| crystal | space group | system | theory | remark | result |
|---|---|---|---|---|---|
| Si (silicon) | Fd-3m | As substituting for Si at the 30° Shockley partial, Burgers vector 1/6⟨112⟩, line along ⟨110⟩, glide plane (111), core structure: glide set, with its core atoms paired along the line, one defect per 15.4 Å of line | HSE06 on r2SCAN geometries | the same calculation in r2SCAN missed its lab check | defect–dislocation interaction energy, attraction counted as positive, Fermi energy 0.16 eV above the valence band edge 0.12 eV; defect–dislocation interaction energy, attraction counted as positive, Fermi energy 1.11 eV above the valence band edge 0.12 eV |
| GaAs | F-43m | interstitial Ni at the As core of the 90° Shockley partial, Burgers vector 1/6⟨112⟩, line along ⟨110⟩, glide plane (111), core structure: glide set, with the double-period reconstruction, one defect per 16.0 Å of line | r2SCAN | this method missed its lab check in Si | binding energy to the dislocation in charge state 0 (positive = attractive) 0.82 eV |